formula & space group & case & functional & remark & result \\
\hline
SrMgAu2Sn & I-4m2 & - & SevenNet-0 (machine-learned potential) & - & mean atomic volume 24.9 Å^3/atom \\
Ba$_{2}$MnZn$_{2}$As$_{2}$O$_{2}$ & I4/mmm, #139 & biaxial ε$_{∥}$ = +1%, (001) plane & PET-OMat-S (machine-learned potential) & - & elastic strain energy 1.724 meV/atom; mean in-plane stress σ$_{∥}$ (positive = tensile) 1.352 GPa \\
PrNiB$_{2}$ & Amm2, #38 & - & MACE-MPA-0 (machine-learned potential) & not the ground state; doubtful: it relaxed to a cell whose proportions differ from the given one's by over 8% & mean atomic volume 14.8 Å^3/atom \\
FrCs$_{4}$HBr$_{4}$ & I4/m, #87 & under uniaxial strain of +3% in the [100] direction, other dimensions fixed & HSE & - & mean nearest-neighbour (NN) spacing 3.547 angstrom; minimum first-shell coordination distance d$_{min}$ of Cs 3.432 angstrom; largest Cs–ligand distance in the first coordination shell 3.893 angstrom \\